{"formula": "gas-phase dissociation SnMeBr3⁻ → SnBr3 + CH3⁻", "xc": "ωB97M-V//ωB97X-D3(BJ)", "remark": "not checked against measurements", "dissociation energy at 0 K [eV]": 4.68}
{"formula": "Er-doped, O-deficient tetragonal Hf0.5Zr0.5O2 (P42/nmc) with Er on 6.25% of cation sites and compensating vacancies on 1.56% of O sites", "case": "epitaxial constraint: polar phase (111), biaxial strain +2%, orientation of lowest energy for this phase, 1 SQS, Hf15Zr15Er2O63", "xc": "HSE06 on r2SCAN+rVV10 geometries", "remark": "not checked against measurements; the tetragonal cell is distorted, and is tetragonal only on average; 4f levels left out", "calculated bandgap energy (counting any defect levels) [eV]": 5.48}
{"formula": "amorphous InGaZnO4 (cooled at 270 K/ps)", "case": "O atom (bonded to 1 Ga and 3 Zn; 3.88 Å from the defect) at interstitial H (charge +1; as a hydroxyl; nearest metals Zn at 2.4 Å, In at 2.6 Å, Ga at 2.6 Å, In at 2.8 Å and In at 2.9 Å)", "xc": "r2SCAN", "remark": "not checked against measurements; a learned potential made the glass; without the cell's charged background, about 0.2 eV higher per unit of positive charge; with the core hole its sign may differ", "initial-state oxygen 1s core-electron binding energy minus its mean value in the film without defects [eV]": -0.01, "ΔEB(O 1s, initial state) with respect to the same site in the defect-free cell [eV]": 0.06}
{"formula": "an extra Ir atom in hydrogenated amorphous silicon carbonitride (SiCN:H) with 39% H", "case": "charge +3, mean over cells' lowest sites", "xc": "r2SCAN", "remark": "this method missed its lab check; the glass is a bond-switching model", "separation of the iridium atom from its closest neighbor [Å]": 1.57}
{"formula": "H2S on bare tetragonal rutile TiO2(110)", "case": "molecular adsorption, coverage 0.87 nm⁻²", "xc": "r2SCAN+rVV10", "closest bonding distance of adsorbate S to surface Ti [Å]": 2.71, "d_min(H···O) for S-H···O hydrogen bonds donated by the adsorbate [Å]": 2.13, "largest Δr(S–H) upon adsorption [Å]": 0.014}
{"formula": "TiN (100), bare", "case": "bis(cyclopentadienyl)ruthenium adsorbed on a full inhibitor layer of trimethoxy(propyl)silane (bound by Si(nPr)(OMe)3 → SiC5H13O2* + CH3O*; 1.7 per nm²), 1.78 nm² surface unit cell", "xc": "transition-state theory on optB88-vdW//r2SCAN+rVV10", "remark": "not checked against measurements; with estimated vibrations", "Arrhenius Ea for molecular desorption at 250 °C [eV]": 0.49, "log10[k_des,mol (s⁻¹)] at 150 °C": 10.4, "log10[k_des,mol (s⁻¹)] at 250 °C": 11.5, "log10[k_des,mol (s⁻¹)] at 350 °C": 12.3}
{"formula": "asymmetric 41.0° grain boundary (1 -11 7)/(3 -3 1) (Σ57) in CsCl-type RuAl", "xc": "PBEsol + Landauer transport", "remark": "the same calculation in r2SCAN missed its lab check on pure metals' clean boundaries; a form of nearly equal energy has another resistance", "RA [fΩ m²]": 1.28, "average probability that an electron coming from the (1 -11 7) grain is reflected [%]": 63.4, "average probability that an electron coming from the (3 -3 1) grain is reflected [%]": 64.0, "G/A (Landauer) [×10¹⁵ S/m²]": 0.4962}
{"formula": "aluminum", "case": "B_i diffusion, path: the lowest for long-range travel", "xc": "r2SCAN", "migration barrier Em [eV]": 1.01}